crystal; case; method; remark; equilibrium defect charge state across the full band gap of Si0.25Ge0.75 [e]
Ge dangling bond backed by Si_2Ge, with added Cl, in the interface region of SiO2 on a strain-relaxed Si0.25Ge0.75(001) substrate; 1.4 Å into the Si0.25Ge0.75 from interface 1; r²SCAN; "one site in one model; shallow levels aren't counted; a lower structure may be missing"; 0.00